Calculated properties

thermal ALD of Ru on Ru(0001) from RuOF4, then B2H6, doses: 10 Pa for 2 s then 100 Pa for 10 s, with 5 s purges | a mean-field microkinetic model on r2SCAN+rVV10//rev-vdW-DF2 (worse than guessing on published processes) (remark: this model missed its lab check; no growth of Ru, with solid B2O3 favoured; that may be false, as this functional puts deposition too far uphill; a gap in growth may be false, as a full layer can jam in the model) | net Ru growth per cycle (300 °C) 0.00 atoms/nm²